Calculated properties

PtNiCu2 [R-3m] by EAM (force field) (remark: without LO-TO splitting) => highest zone-center phonon frequency 284 cm⁻¹
ordered ZnTe0.75S0.25 [P-43m] by DFT (PBEsol) => lowest optical phonon at the zone centre (negative if imaginary) 60.51 cm⁻¹